Computed values

[r²SCAN] α′-CoFe, substitutional Sc impurity at the Co site (Sc_Co), with 3.7% scandium: cell length a = 2.849 Å, ⟨d⟩ from the doped site to its 8 NNs = 2.553 Å, ΔV/V (per-atom volumes) = 1.121 %
[r²SCAN] ordered Sn0.25Ge0.75Se0.25Te0.75 [Pm], substitutional In impurity at the Sn site (In_Sn), 1 out of 4: cell length a = 7.256 Å, unit-cell edge length b = 4.179 Å, lattice constant c = 7.840 Å, ⟨d⟩ from the doped site to its 6 NNs = 3.119 Å, ΔV/V (per-atom volumes) = -0.814 %
[r2SCAN+D3(BJ)] PS2 [P-3m1]: cell length a = 3.261 Å, lattice constant c = 5.781 Å, density = 2.965 g/cc, average nearest-neighbor distance = 2.316 Å, mean P–neighbor distance (6 nearest neighbors) = 2.316 Å
[HSE06] SrPbHf2O6 [Amm2], substitutional Se impurity at the O site (Se_O) (site 4 of 4), 1 out of 18: cell length a = 4.098 Å, unit-cell edge length b = 8.763 Å, lattice constant c = 8.221 Å, ⟨d⟩ from the doped site to its 2 NNs = 2.569 Å, ΔV/V (per-atom volumes) = 5.348 %